crystal  symmetry  theory  remark  result
monoclinic Sn3SeS3  P2_1/m  HSE06 + SOC  -  equilibrium electron-hole pair density of the undoped crystal at room temperature 2e+17 cm^-3; equilibrium electron-hole pair density of the undoped crystal at 600 K 4.2e+18 cm^-3; equilibrium electron-hole pair density of the undoped crystal at 900 K 1.8e+19 cm^-3
orthorhombic AuYBaTe2Se  Cmcm  HSE06 + SOC  -  equilibrium electron-hole pair density of the undoped crystal at 600 K 3e+14 cm^-3; equilibrium electron-hole pair density of the undoped crystal at 900 K 2.8e+16 cm^-3
monoclinic Al2Cu2Te3Se  C2  r²SCAN + SOC  -  equilibrium electron-hole pair density of the undoped crystal at 900 K 7.8e+15 cm^-3
tetragonal ordered Ga0.75Al0.25P  I-42m  r²SCAN + SOC  -  equilibrium electron-hole pair density of the undoped crystal at 900 K 1.2e+15 cm^-3
orthorhombic HgGeS  Pmmn  r²SCAN + SOC  The undoped crystal's own electrons and holes change the coefficient by 10 μV/K or more up to 10²⁰ per cm³ at 300 K, up to 10²⁰ at 600 K and up to 10²⁰ at 900 K, and the second set's often at heavier doping and lower temperature too. Those values, of which some even have their sign reversed, hang on the overlap, and on giving electrons and holes the same relaxation time. r2SCAN can close a real gap. HSE06 gives these bands no gap  equilibrium electron-hole pair density of the undoped crystal at room temperature 1.4e+20 cm^-3; equilibrium electron-hole pair density of the undoped crystal at 600 K 1.6e+20 cm^-3; equilibrium electron-hole pair density of the undoped crystal at 900 K 1.9e+20 cm^-3
cubic copper scandium sulfide (CuSc5S8)  F-43m  r²SCAN + SOC  The undoped crystal's own electrons and holes change the coefficient by 10 μV/K or more up to 10¹⁸ per cm³ at 900 K, and the second set's often at heavier doping and lower temperature too. Those values hang on the gap, and on giving electrons and holes the same relaxation time. r2SCAN usually makes a gap too narrow. HSE06 gives these bands a gap of 2.09 eV  equilibrium electron-hole pair density of the undoped crystal at 600 K 3e+15 cm^-3; equilibrium electron-hole pair density of the undoped crystal at 900 K 3e+17 cm^-3
rhombohedral silver bismuth indium sulfide (Ag4Bi3InS8)  R-3m  HSE06 + SOC  -  equilibrium electron-hole pair density of the undoped crystal at room temperature 1.8e+18 cm^-3; equilibrium electron-hole pair density of the undoped crystal at 600 K 1e+19 cm^-3; equilibrium electron-hole pair density of the undoped crystal at 900 K 2.5e+19 cm^-3
orthorhombic technetium phosphide (TcP3)  Pnma  r²SCAN + SOC  The undoped crystal's own electrons and holes change the coefficient by 10 μV/K or more up to 10¹⁹ per cm³ at 600 K and up to 10²⁰ at 900 K, and the second set's often at heavier doping and lower temperature too. Those values, of which some even have their sign reversed, hang on the gap, and on giving electrons and holes the same relaxation time. r2SCAN usually makes a gap too narrow. HSE06 gives these bands a gap of 0.90 eV  equilibrium electron-hole pair density of the undoped crystal at room temperature 5.4e+15 cm^-3; equilibrium electron-hole pair density of the undoped crystal at 600 K 2.3e+18 cm^-3; equilibrium electron-hole pair density of the undoped crystal at 900 K 2.3e+19 cm^-3
rhombohedral ordered Hg0.5Cd0.5S  R3m  HSE06 + SOC  -  equilibrium electron-hole pair density of the undoped crystal at 600 K 4.6e+14 cm^-3; equilibrium electron-hole pair density of the undoped crystal at 900 K 3.3e+16 cm^-3
monoclinic Sb2OSe2  C2/m  r²SCAN + SOC  The undoped crystal's own electrons and holes change the coefficient by 10 μV/K or more up to 10¹⁹ per cm³ at 900 K, and the second set's often at heavier doping and lower temperature too. Those values, of which some even have their sign reversed, hang on the gap, and on giving electrons and holes the same relaxation time. r2SCAN usually makes a gap too narrow. HSE06 gives these bands a gap of 1.35 eV  equilibrium electron-hole pair density of the undoped crystal at 600 K 1.1e+16 cm^-3; equilibrium electron-hole pair density of the undoped crystal at 900 K 6.1e+17 cm^-3
tetragonal ZnCu2Sr2O2Se2  I4/mmm  r²SCAN + SOC  The undoped crystal's own electrons and holes change the coefficient by 10 μV/K or more up to 10¹⁸ per cm³ at 900 K, and the second set's often at heavier doping and lower temperature too. Those values hang on the gap, and on giving electrons and holes the same relaxation time. r2SCAN usually makes a gap too narrow. HSE06 gives these bands a gap of 1.86 eV  equilibrium electron-hole pair density of the undoped crystal at 600 K 8.6e+14 cm^-3; equilibrium electron-hole pair density of the undoped crystal at 900 K 6e+16 cm^-3
tetragonal barium magnesium silicide (BaMg4Si3)  P4/mmm  HSE06 + SOC  -  equilibrium electron-hole pair density of the undoped crystal at room temperature 1.4e+20 cm^-3; equilibrium electron-hole pair density of the undoped crystal at 600 K 1.7e+20 cm^-3; equilibrium electron-hole pair density of the undoped crystal at 900 K 2.3e+20 cm^-3
rhombohedral As2Te2Se  R-3m  r²SCAN + SOC  The undoped crystal's own electrons and holes change the coefficient by 10 μV/K or more up to 10¹⁸ per cm³ at 600 K and up to 10¹⁹ at 900 K, and the second set's often at heavier doping and lower temperature too. Those values, of which some even have their sign reversed, hang on the gap, and on giving electrons and holes the same relaxation time. r2SCAN usually makes a gap too narrow. HSE06 gives these bands a gap of 0.62 eV  equilibrium electron-hole pair density of the undoped crystal at room temperature 1.5e+15 cm^-3; equilibrium electron-hole pair density of the undoped crystal at 600 K 4.8e+17 cm^-3; equilibrium electron-hole pair density of the undoped crystal at 900 K 5.6e+18 cm^-3
monoclinic ordered Cd0.5Zn0.5Se  Cm  r²SCAN + SOC  -  equilibrium electron-hole pair density of the undoped crystal at 900 K 8.6e+15 cm^-3
bismuthinite (Bi2S3)  -  r²SCAN + SOC  The undoped crystal's own electrons and holes change the coefficient by 10 μV/K or more up to 10¹⁸ per cm³ at 900 K, and the second set's often at heavier doping and lower temperature too. Those values hang on the gap, and on giving electrons and holes the same relaxation time. r2SCAN usually makes a gap too narrow. HSE06 gives these bands a gap of 1.46 eV  equilibrium electron-hole pair density of the undoped crystal at 600 K 2.5e+15 cm^-3; equilibrium electron-hole pair density of the undoped crystal at 900 K 2e+17 cm^-3
hexagonal lead telluride (PbTe)  P6_3/mmc  HSE06 + SOC  -  equilibrium electron-hole pair density of the undoped crystal at room temperature 2e+19 cm^-3; equilibrium electron-hole pair density of the undoped crystal at 600 K 4.2e+19 cm^-3; equilibrium electron-hole pair density of the undoped crystal at 900 K 7.7e+19 cm^-3